Calculated properties

Within HSE, tetragonal CuCd₂GaS₄ (I4̄) is found to have a V/N of 22.0 Å³/atom.
cubic Mg₆Al₂N (Fm3̄m) was studied in WC, where its V/N equals 18.4 Å³/atom.